First-principles data

According to HISS+SOC, a (100) slab of RbKBi2O4 (rubidium potassium bismuth oxide) (C2) (t_film = 13.1 Å) (remark: doubtful: it includes the strain energy of another functional's geometry) has a surface energy of 0.39 J/m2.

At the HSEsol level, a (010) slab of intermetallic CuIn3 (P21/m) (t_film = 11.8 Å) (remark: doubtful: it includes the strain energy of another functional's geometry) shows a surface energy of 0.81 J/m2.

According to SevenNet-0 (machine-learned potential), a (100) slab of AgPS (Pnma) (t_film = 5.9 Å) has a surface energy of 0.14 J/m2.

According to DFT-PBEsol, a (110) slab of intermetallic Ti3Co2Al (P4/mmm) (t_film = 8.0 Å) has a surface energy of 1.95 J/m2.

According to rev-vdW-DF2, a (11-20) slab of LiBeAs (lithium beryllium arsenide) (P63mc) (t_film = 9.6 Å) (remark: doubtful: it includes the strain energy of another functional's geometry) has a surface energy of 0.98 J/m2.

According to SevenNet-l3i5 (machine-learned potential), a (001) slab of intermetallic NbIr (P21/m) (t_film = 4.9 Å) has a surface energy of 1.95 J/m2.

At the hybrid DFT (HSE06) level, a (001) slab of AgAs2 (silver arsenide) (P21/c) (t_film = 15.4 Å) (remark: doubtful: it includes the strain energy of another functional's geometry) shows a surface energy of 0.78 J/m2.

According to DFT (r2SCAN), the (11-20) surface of Y2SnC (P63/mmc) (5.4 Å film) has a surface energy of 1.27 J/m2.

According to optB88-vdW, a (11-20) slab of intermetallic Sr2PtAl (R3m) (t_film = 8.7 Å) (remark: doubtful: it includes the strain energy of another functional's geometry) has a surface energy of 0.68 J/m2.

At the DFT (r2SCAN) level, the (10-10) surface of PdNiIn3 (P-3m1) (7.7 Å film) shows a surface energy of 1.23 J/m2.

At the hybrid DFT (HSE06) level, a (010) slab of In4NP2As (Cm) (t_film = 4.0 Å) (remark: doubtful: it includes the strain energy of another functional's geometry) shows a surface energy of 0.44 J/m2.

According to DFT (r2SCAN), a (100) slab of intermetallic BaCa2Au2 (I4/mmm) (t_film = 4.8 Å) has a surface energy of 0.46 J/m2.

According to DFT-PBEsol, a (11-20) slab of CsMoTeO6 (P312) (t_film = 10.7 Å) has a surface energy of 0.00 J/m2.

According to DFT (LDA), a (001) slab of titanium monoarsenide (P213) (t_film = 12.5 Å) (remark: doubtful: it includes the strain energy of another functional's geometry) has a surface energy of 1.51 J/m2.

According to DFT-PBEsol, the (110) surface of ZrPbO4 (I41md) (9.8 Å film) has a surface energy of 1.05 J/m2.

According to DFT (r2SCAN), a (010) slab of intermetallic Ca3Co4Ga2 (C2/m) (t_film = 8.2 Å) (remark: doubtful: it includes the strain energy of another functional's geometry) has a surface energy of 1.29 J/m2.

At the DFT-PBEsol level, a (110) slab of In2AlP3 (indium aluminum phosphide) (Cmc21) (t_film = 11.9 Å) shows a surface energy of 0.67 J/m2.

At the r²SCAN+D4 level, a (010) slab of intermetallic Ag5Al (Cmmm) (t_film = 18.1 Å) shows a surface energy of 1.26 J/m2.

At the r²SCAN+D3(BJ)-ATM level, the (100) surface of Ag3CuIn (Pnma) (13.9 Å film) (remark: doubtful: it includes the strain energy of another functional's geometry) shows a surface energy of 1.33 J/m2.

At the DFT-PBEsol level, a (100) slab of intermetallic TaNb6Ru7 (C2/m) (t_film = 9.2 Å) shows a surface energy of 2.85 J/m2.

According to vdW-DF2, a (101) slab of intermetallic Ba5Ca (P4/mmm) (t_film = 13.7 Å) (remark: doubtful: it includes the strain energy of another functional's geometry) has a surface energy of 0.34 J/m2.

According to hybrid DFT (HSE06), a (010) slab of intermetallic Sc3Ru2Co (Cmmm) (t_film = 13.3 Å) (remark: doubtful: it includes the strain energy of another functional's geometry) has a surface energy of 2.15 J/m2.

At the MACE-MPA-0 (machine-learned potential) level, a (10-10) slab of TaMnGe (tantalum manganese germanide) (P-62m) (t_film = 5.6 Å) shows a surface energy of 2.09 J/m2.

According to DFT-PBEsol, a (110) slab of intermetallic Ca2PtAu (P4/mmm) (t_film = 5.0 Å) has a surface energy of 0.73 J/m2.